DFT results

With r2SCAN, we obtain for monoclinic HfZrFe7 (#12) (2/2 superlattice) (remark: doubtful: it includes the strain energy of another functional's geometry) a formation energy of -0.1 eV per atom.
Calculations on orthorhombic CdSnSe (#67) with r2SCAN yield a DOS near EF (about ±0.4 eV) of 0.207 states/eV per atom.
Calculations on Cd2Ti4SiC (P2/m) (1 + 1 superlattice) with PET-OMAD-S (machine-learned potential) yield a formation energy of -0.3 eV per atom.
With TM, we obtain for monoclinic HfLi2Ag2Hg (#8) a calculated bandgap energy of 0.0 eV.
With r2SCAN, we obtain for monoclinic CoNiSi2 (#11) (1/1 superlattice) a DOS near EF (about ±0.4 eV) of 0.323 states/eV per atom.
With PBEsol, we obtain for tetragonal LaAuIn3 (#107) a cell volume per atom of 25 Å^3/atom.
Calculations on trigonal LuScH2Br4 (#164) (2/2 superlattice) with r2SCAN+D3(BJ) yield a formation energy of -1.7 eV per atom.
With MACE-MPA-0+D3(BJ) (machine-learned potential), we obtain for tetragonal LiLa2AuO2S2 (#115) a cell volume per atom of 17 Å^3/atom.
With MACE-MPA-0 (machine-learned potential), we obtain for trigonal TiNbCo2Cu2 (#164) a formation energy of 0.0 eV per atom.
Calculations on NbMoSe4 (R3m) (1 + 1 superlattice) with r2SCAN+D3(BJ) yield a cell volume per atom of 21 Å^3/atom.
With PBEsol+SOC, we obtain for tetragonal ordered HfTa0.5Nb0.5Mn2 (#123) (1/1 superlattice) a DOS near EF (about ±0.4 eV) of 0.870 states/eV per atom, a largest on-site spin moment of 0.363 μB and a maximum absolute site-resolved orbital moment m_orb of 0.010 μB.
With PET-OMAD-S (machine-learned potential), we obtain for orthorhombic ordered ZrTe0.5Se0.5 (#26) (1/1 superlattice) a formation energy of -1.1 eV per atom.
With PET-MAD-S 1.6 (machine-learned potential), we obtain for cubic PtGeSe (#198) a G_VRH of 69.20 GPa, a Hill Young's modulus EH of 175.9 GPa, an elastic constant C11 of 241.2 GPa, an elastic constant C12 of 71.12 GPa, an elastic constant C44 of 60.25 GPa and a max. Γ phonon freq. (computed cell) of 241.5 cm-1.
With PET-OMat-S (machine-learned potential), we obtain for cubic ScAg4Sn (#216) a cell volume per atom of 20 Å^3/atom.
Calculations on orthorhombic ordered Ba0.5Ca0.5O2 (#67) (2/2 superlattice) with r2SCAN (remark: doubtful: two programs disagree under PBEsol) yield a directionally averaged hole effective mass (harmonic mean) of 2.711 m₀.
With HSE06, we obtain for HfFeZn2Ag2 (Imm2) (1 + 1 superlattice) a cell volume per atom of 17 Å^3/atom.